Calculated properties

bare Rh(111) substrate, ordered monolayer of the phosphonic acid C4H11O3P (R-PO(OH)2 → RPO3H* + ½ H2, R = butyl)
functional: rev-vdW-DF2
remark: not checked against measurements; a small difference, which magnifies errors
differential reaction energy per molecule from 3.22 to 4.02 molecules/nm² (negative = favorable): -1.7 eV
differential reaction energy per molecule from 4.02 to 4.60 molecules/nm² (negative = favorable): -1.6 eV

CW [P-6m2], carbon-site cadmium
functional: PBEsol on r2SCAN geometries
remark: not checked against measurements
solution energy of Cd relative to bulk Cd and diamond: 11.01 eV

atomic I adsorbate on the Mo<sub>5</sub>Si<sub>3</sub>(110) surface with Si termination
functional: optB88-vdW//rev-vdW-DF2
remark: the same calculation in rev-vdW-DF2 missed its lab check on binding energies
adsorption free energy in the harmonic approximation at 200 °C and 10 Pa: -2.07 eV
adsorption free energy in the harmonic approximation at 300 °C and 10 Pa: -1.87 eV
adsorption free energy in the harmonic approximation at 400 °C and 10 Pa: -1.66 eV

hydroxylated α-Al2O3(0001), with 15.3 bridging OH per nm², C atom (in a molecule with no bond to the surface; bonded to H, 2 C and Ru; C-C 1.41 to 1.42 Å, C-Ru 2.21 Å; one of 6 alike) of intact adsorbed (benzene)(1,3-cyclohexadiene)ruthenium, coverage 0.73 per nm²
functional: PBEsol ΔSCF on r2SCAN+rVV10 geometries
remark: not checked against measurements
core-level C 1s binding-energy shift (relative to C bonded to H, 2 C and Ru in gaseous Ru(C6H6)(chd), a mean over 6 such atoms): -0.93 eV

HfO<sub>4</sub>Zr [Pc], complex formed by oxygen-site nitrogen and hafnium-site aluminum, polar orthorhombic phase, Hf and Zr in alternate (001) planes, charge +3, spin 1/2, on the O site with 2 Hf and 1 Zr at a mean 2.11 Å, about C1 symmetry, nucleus: O with 1 Al at 1.89 Å, 1 Hf at 2.15 Å and 2 Zr at 2.23 to 2.28 Å, 2.61 Å from the atom with the most spin
functional: r2SCAN on HSE06 geometries
remark: in a test radical the isotropic part was over 25% off the all-electron value
isotropic hyperfine interaction with the oxygen-17 nucleus: -1.37 MHz
A<sub>dip</sub>(¹⁷O) (A∥ = A<sub>iso</sub> + 2A_dip): -2.15 MHz

Cu3Al [Pmmn], free-standing 0.42 nm thick (100) film, with the a axis shorter than b, 2 atomic layers
functional: r2SCAN
remark: this method missed its lab check on elements' work functions
electron work function: 4.72 eV

a C dangling bond (backed by three C, a C on a Si site of the top layer) with As in place of the C near the interface of SiO2 on the polar faces of 4H-SiC (model 4), 1.1 Å into the 4H-SiC from interface 1, the Si face, (0001), of 4H-SiC against SiO2
functional: r2SCAN
remark: one site in one model; shallow levels aren't counted
stable charge state q for all Fermi levels in the 4H-SiC gap: 0.00 e

Si [Fd-3m], interstitial Na at the Lomer edge dislocation, Burgers vector 1/2⟨110⟩, line along ⟨110⟩, glide plane (001), core structure: 5/7 ring, one defect per 15.4 Å of line
functional: HSE06 on r2SCAN geometries
remark: not checked against measurements; the crystal between the cell's cores is strongly sheared
ground-state charge of the core-segregated defect with E<sub>F</sub> at the middle of the band gap: 1 e
equilibrium charge state q in the bulk for E<sub>F</sub> = E<sub>VBM</sub> + E<sub>g</sub>/2: 1 e

amorphous In-Ga-Zn-O (In:Ga:Zn = 3:1:1), O atom (bonded to 3 In and 1 Zn; 2.80 Å from the defect) at an O vacancy holding one H (charge -1; as H on metal; the missing O was bonded to 3 In and 1 Ga; nearest metals Ga at 1.6 Å, In at 1.8 Å, In at 2.3 Å, In at 2.7 Å and In at 3.4 Å)
functional: HSE06 on r2SCAN geometries
remark: such values missed their lab check; a learned potential made the glass; metals trap two of the electrons, and in HSE06 such forms are almost never as stable as charge +1
nuclear quadrupole coupling constant C_Q of ¹⁷O: 2.43 MHz

octafluorocyclobutane adsorbed on fluorinated bixbyite In2O3(111), with 3.4 bridging F per nm², coverage 0.56 × 10¹⁴ cm⁻², molecular state
functional: r2SCAN+rVV10
adsorbate net charge from Bader analysis: -0.03 e
change in vacuum level on adsorption: -0.16 eV

SiCH3/HfSi(210) (Si termination, lattice parameters b < c < a)
functional: r2SCAN+rVV10//rev-vdW-DF2
remark: the same calculation in rev-vdW-DF2 missed its lab check
ΔE<sub>f</sub> (vs. CH<sub>4</sub>(g), SiH<sub>4</sub>(g), H<sub>2</sub>(g)): 0.31 eV

diamond (C), complex formed by a substitutional sulfur atom and a substitutional nitrogen atom, charge +2, spin 1/2, about C3v symmetry, nucleus: S with 3 C at 1.68 Å and 1 N at 1.98 Å, part of the defect, 1.98 Å from the atom with the most spin
functional: r2SCAN on HSE06 geometries
remark: the isotropic part lacks core polarization
³³S hfcc a<sub>iso</sub>: 244 MHz
anisotropic ³³S hyperfine parameter b (A∥ = a + 2b): 42.6 MHz

one Cl atom on free-standing graphene with a divacancy
functional: rev-vdW-DF2 on r2SCAN+rVV10 geometries
remark: barely checked against measurements
binding energy at the most stable site (relative to the free atom, positive if bound): 1.54 eV
adsorption energy referenced to ½ Cl<sub>2</sub>, at the deepest site: -0.12 eV
ΔE vs a pristine-sheet adatom (deepest site): -0.47 eV

N diffusion along the Σ7 (321)[-111] symmetric tilt grain boundary in bcc Mo
functional: RPBE
remark: the same calculation in r2SCAN missed its lab check
interstitial N migration energy along [-111]: 0.42 eV
interstitial N migration energy along [1-45]: 1.98 eV

cleavage of the Si–N bond of the SiF<sub>2</sub>-NH unit of cyclic SiF<sub>2</sub>NH(SiH<sub>2</sub>NH)<sub>3</sub>, a cluster model of Si3N4, by F⁻ in aqueous solution, 3 additional explicit water molecules, 1 M etchant, associative mechanism
functional: ωB97M-V/SMD//B3LYP-D4
remark: this method missed its lab check; the change with temperature is unreliable; ωB97M-V's Si-N barriers are far below those from measured etch rates
activation free energy at 80 °C (largest rise from the reactants or any earlier minimum, on or off the pathway): 64.8 kJ/mol
log10 k (Eyring, per bond, k in s⁻¹, 80 °C, 1 M etchant): 3.3

non-crystalline In-Ga oxide of metal composition In:Ga = 1:5, O atom (bonded to 3 Ga; 3.00 Å from the defect) at interstitial H (charge +1; as a hydroxyl; nearest metals Ga at 2.4 Å, Ga at 2.5 Å, Ga at 2.6 Å, Ga at 3.0 Å and Ga at 3.4 Å)
functional: r2SCAN
remark: not checked against measurements; a learned potential made the glass; without the cell's charged background, about 0.2 eV higher per unit of positive charge; with the core hole its sign may differ
initial-state contribution to the O 1s binding energy shift from the average over O atoms in the defect-free film: -0.31 eV
defect-induced initial-state shift in the O 1s binding energy of the same atom: 0.09 eV

the aqueous oxidation of the Si-H bond of Si(OSiH3)(SiH3)2-H (a cluster model of silicon's native oxide) by H2O2 with NH3, 3 further explicit waters, etchant at 1 mol/L, its parts already together, multistep oxidation
functional: r2SCAN-D4/SMD//B3LYP-D4
remark: this method missed its lab check; the change with temperature is unreliable
lg(k/s⁻¹) per bond from Eyring theory at 80 °C and c(preassociated etchant) = 1 mol/L: 6.5

h-BN [P6<sub>3</sub>/mmc], complex formed by boron-site aluminum and boron-site aluminum, at the measured lattice, charge +1, spin 1/2, about C2 symmetry, nucleus: B with 3 N at 1.43 to 1.45 Å, 3.7 Å from the atom with the most spin, mean of 2 alike
functional: r2SCAN on HSE06 geometries
¹¹B quadrupolar coupling constant C<sub>Q</sub>: 3.78 MHz
Voronoi spin population of the atom: 0.001 electrons

gas-phase ligand exchange Hf(N(CH3)2)3Cp + AlCl3 → Hf(N(CH3)2)3Cl + AlCpCl2
functional: PBE0-D3(BJ)//ωB97X-D3(BJ)
remark: not checked against measurements
ΔH of reaction at 298 K: 6.4 kJ/mol

Q³ α-cristobalite SiO<sub>2</sub>(101) surface (4.9 SiOH nm⁻²), band of the Hf-Cl stretch of Cl bonded to Hf (mixed with the skeletal bend at Ge bonded to four O; the lower in wavenumber of 2 such; one mode per cell) at the reacting site after the step Ge-O-H* + HfCl4 → Ge-O-HfCl3* + HCl (earlier: GeCl4 binds at O-H and loses Cl as HCl, then H2O replaces the grafted group's Cl with OH, releasing HCl (three times)), cell area 1.6 nm²
functional: rev-vdW-DF2
remark: such values missed their lab check in r2SCAN+rVV10; the product may have lower forms; less sure, as it couples to atoms that were held
harmonic vibrational frequency: 305 1/cm

3C-GaP, complex formed by a gallium monovacancy and gallium-site silicon, charge +1, spin 3/2, about Cs symmetry, nucleus: P with 4 Ga at 2.36 to 2.37 Å, 3.79 Å from the atom with the most spin
functional: HSE06
remark: the ground state is unsure; the isotropic part lacks core polarization
isotropic hfcc a(³¹P): 13.2 MHz
b(³¹P) (A∥ = a + 2b): 6.36 MHz

the intermediate in the aqueous cleavage of the Si-H bond of Si(SiH3)2(OH)-H (a cluster model of silicon) by NH2O⁻, 3 further explicit waters, etchant at 1 mol/L, associative path; at this point: adduct
functional: B3LYP-D4/C-PCM
silicon–hydrogen separation along the bond to the leaving group: 1.495 Å

amorphous form of Ga<sub>2</sub>O<sub>3</sub>, O atom (neighbours Ga at 1.86 Å (which has 4 O), Ga at 1.92 Å (3 O), Ga at 1.92 Å (5 O); 3.08 Å from the defect) at an O vacancy holding one H (charge -1; as H on metal; the missing O was bonded to 3 Ga; nearest metals Ga at 1.5 Å, Ga at 1.8 Å, Ga at 2.2 Å, Ga at 3.3 Å and Ga at 3.4 Å)
functional: r2SCAN
remark: such values missed their lab check; a learned potential made the glass; metals trap two of the electrons
nuclear quadrupole coupling constant C_Q of ¹⁷O: 5.08 MHz
asymmetry parameter of the nuclear quadrupole interaction: 0.48

gas-phase ligand-exchange reaction MoO<sub>2</sub>Br<sub>2</sub> + Ga(CH<sub>3</sub>)<sub>3</sub> → MoO<sub>2</sub>(CH<sub>3</sub>)Br + Ga(CH<sub>3</sub>)<sub>2</sub>Br
functional: transition-state theory with Eckart tunneling on ωB97M-V//ωB97X-D3(BJ)
remark: not checked against measurements; overstated, as the saddle lies below the reactants
log10(k<sub>∞</sub>/cm³ molecule⁻¹ s⁻¹) at 100 °C: -16.5
log10(k<sub>∞</sub>/cm³ molecule⁻¹ s⁻¹) at 200 °C: -16.3
log10(k<sub>∞</sub>/cm³ molecule⁻¹ s⁻¹) at 300 °C: -16.1
log10(k<sub>∞</sub>/cm³ molecule⁻¹ s⁻¹) at 400 °C: -16.0

wurtzite GaN [P63mc], Nb on Ga's site, charge +1, spin 1/2, about C1 symmetry, nucleus: Ga with 4 N at 1.94 to 1.97 Å, 3.29 Å from the atom with the most spin
functional: HSE06
⁶⁹Ga nuclear quadrupole coupling eQV_zz/h: 8.89 MHz
nuclear quadrupole coupling asymmetry η: 0.14
Voronoi spin population of the atom: 0.011 electrons
l = 0 projected spin population in the atom's PAW sphere: 0.004 electrons
p-projected spin magnetization within the atom's PAW sphere: 0.006 electrons
d-projected spin magnetization within the atom's PAW sphere: 0.001 electrons

non-crystalline Ga-Zn oxide of metal composition Ga:Zn = 5:1, O atom (bonded to 3 Ga; 2.63 Å from the defect) at an O vacancy (charge +2; the missing O was bonded to 3 Ga; nearest metals Ga at 1.5 Å, Ga at 2.0 Å, Ga at 2.8 Å, Ga at 3.0 Å and Ga at 3.4 Å)
functional: LAK on r2SCAN geometries
remark: such values missed their lab check; a learned potential made the glass
nuclear quadrupole coupling constant C_Q of ¹⁷O: 4.43 MHz

2H-AlN, aluminum-site phosphorus, spin magnetic moments of 0 and 1 μB in charge states +2 and +1, respectively
functional: HISS
remark: one charge is never the lowest (negative U); from an extrapolated curve; such values missed their lab check
energy released on relaxing charge state +1 from the equilibrium geometry of charge state +2 to its own: 1.45 eV
Huang–Rhys factor S for relaxation in charge state +1 from the geometry of charge state +2: 22

amorphous Ga-Zn oxide (Ga:Zn = 1:2), O atom (bonded to 2 Ga and 1 Zn; 3.05 Å from the defect) at an O vacancy holding one H (charge +1; as H on metal; the missing O was bonded to 1 Ga and 2 Zn; nearest metals Ga at 1.7 Å, Zn at 1.9 Å, Zn at 3.3 Å, Zn at 3.3 Å and Ga at 3.3 Å)
functional: HSE06 on r2SCAN geometries
remark: such values missed their lab check; a learned potential made the glass
nuclear quadrupole coupling constant C_Q of ¹⁷O: 5.68 MHz

amorphous Ga-Zn oxide (Ga:Zn = 1:1), O atom (bonded to 1 Ga and 2 Zn at 1.88 to 1.92 Å), defect-free, quenched sample 6
functional: LAK on r2SCAN geometries
remark: such values missed their lab check; a learned potential made the glass
nuclear quadrupole coupling constant C_Q of ¹⁷O: 4.15 MHz

the reaction Al(dmap)(CH3)2* → Al(CH3)2* + dmap* on Al-terminated Ni2Al3(10-11), dmap: 1-dimethylamino-2-propoxide
functional: rev-vdW-DF2
remark: this method missed its lab check; the barrier may be too low, as DFT didn't follow the whole path; DFT didn't follow the whole path
E<sub>a</sub> from the adsorbed reactant: 0.47 eV
transition-state energy referenced to the vapor-phase reactant: -1.11 eV

gas-phase ligand-exchange reaction GeH<sub>2</sub>(CH<sub>3</sub>)<sub>2</sub> + Al(CH<sub>3</sub>)<sub>3</sub> → GeH(CH<sub>3</sub>)<sub>3</sub> + AlH(CH<sub>3</sub>)<sub>2</sub>
functional: PW6B95-D3(BJ)//ωB97X-D3(BJ)
remark: not checked against measurements
H(TS) − H(separated reactants) at 298 K on the singlet (S = 0) surface: 84.9 kJ/mol

Al<sub>2</sub>Au [Fm-3m], sulfur at an interstitial site, ground-state site, S displaces host Au from its site, 4-fold Al coordination, ejected Au off the lattice
functional: r2SCAN
nearest S–Al separation: 2.43 Å
distance from S to the nearest ideal Au lattice site (vacant): 0.66 Å